| Compound | Space group | Case | Method | Remark | Result |
|---|---|---|---|---|---|
| amorphous carbon-doped silicon oxide (SiCOH) with a methyl/Si molar ratio of two thirds (represented by Si<sub>27</sub>C<sub>18</sub>O<sub>45</sub>H<sub>54</sub>) | - | reaction Si-CH3 + H2O → Si-OH + CH4 of one molecule with one Si-CH3 bond, scission of a representative 1.84 Å bond, with 3 O and 1 C around the attacked silicon and 3 H and 1 Si around the leaving carbon, whose other bonds lie 109°, 110° and 113° from it | r2SCAN on r2SCAN+rVV10 geometries | the same calculation in r2SCAN+rVV10 missed its lab check on reaction energies; the glass is a bond-switching model | reaction energy (from the free gas and the empty glass, with the by-product removed to the gas, negative if favourable) -1.25 eV |
| HfO2 | Pca21 | Ca on Hf's site, in the growth that favours it most, with chemical potentials relative to the elements of -5.8 eV for Ca and -9.15 eV for Hf | r2SCAN with HSE06 band edges + a polaron self-interaction correction | not checked against measurements | formation energy with Fermi level at valence band top (charge -1) 4.51 eV |
| bare Si(100), with buckled dimers (p(2×2)) | - | C atom (bonded to 2 H, C and Ga; C-C 1.52 Å, C-Ga 2.04 Å) of intact adsorbed GaEt3, coverage 0.85 per nm² | HSE06 ΔSCF on r2SCAN+rVV10 geometries | its lab check passed, but had no case like this; at best metastable, as a reacted form is lower | core-level C 1s binding energy (from the vacuum level of the adsorbate-free surface, calibrated to one measured line) 288.12 eV |
| a free-standing (100) film of 6 cation layers cut from monoclinic (P21/c) Hf0.5Zr0.5O2 | - | Hf and Zr in alternate planes, with 2 × (O replaced by 2 F) on each face per 27 Å² cell | r2SCAN+rVV10 | not checked against measurements | mean cation Bader charge in cation layer 1 (counted from the surface, mean of both faces) 2.76 e; mean cation Bader charge in cation layer 2 (counted from the surface, mean of both faces) 2.68 e; mean cation Bader charge in cation layer 3 (counted from the surface, mean of both faces) 2.67 e |